Calculated properties

Q: What does scalar-relativistic MP2 give for an isolated pair of neutral N and Al atoms (lowest electronic state found, classical scattering by the repulsive part of the potential, by centre-of-mass energy) (remark: not checked against measurements)?
A: The momentum-transfer cross section at 100 eV is 1.85 Å², the momentum-transfer cross section at 300 eV is 0.921 Å², the momentum-transfer cross section at 1000 eV is 0.391 Å² and the momentum-transfer cross section at 3000 eV is 0.146 Å².

Q: What does r²SCAN give for a Zn atom (bonded to 4 O; 3.92 Å from the defect) at an O vacancy holding one H (charge +1; as H on metal; the missing O was bonded to 1 Ga and 2 Zn; nearest metals Ga at 1.9 Å, Zn at 2.0 Å, Zn at 2.6 Å, Zn at 2.8 Å and Zn at 2.9 Å) in Ga-Zn-O in the amorphous phase (Ga:Zn at. ratio 1:5) (remark: not checked against measurements; a learned potential made the glass; includes a lasting rearrangement of the glass; without the cell's charged background, about 0.2 eV higher per unit of positive charge; with the core hole its sign may differ)?
A: The initial-state Zn 1s core-level shift (CLS) from the mean Zn binding energy in the defect-free film is -0.85 eV and the change in the atom's initial-state Zn 1s binding energy on introducing the defect is -0.01 eV.

Task: estimate the r²SCAN + T-matrix and Boltzmann transport result for a Na_Hf center in monoclinic hafnium(IV) oxide (P2_1/c) (charge -3, no free-carrier scattering, 1e20 defects/cm³, averaged over directions) (remark: this method missed its lab check on dopants that give free carriers; the defect's scattering is probably a little low; the host's anharmonic force constants fit less well than usual).
Answer: lattice thermal conductivity κ_L at room temperature including only the force-constant perturbation of the defect 9.64 W/mK

Task: estimate the r²SCAN result for an O atom (bonded to 3 Ga; 3.40 Å from the defect) at interstitial H (charge -1; as H on metal; nearest metals Ga at 1.6 Å, Zn at 2.5 Å, Zn at 2.8 Å, Ga at 3.1 Å and Ga at 3.2 Å) in amorphous InGaZnO4 (cooled at 270 K/ps) (remark: not checked against measurements; a learned potential made the glass; usually not the lowest form at this charge; without the cell's charged background, about 0.2 eV higher per unit of positive charge; with the core hole its sign may differ).
Answer: initial-state O 1s core-level shift (CLS) from the mean O binding energy in the defect-free film 0.14 eV and change in the atom's initial-state O 1s binding energy on introducing the defect -0.20 eV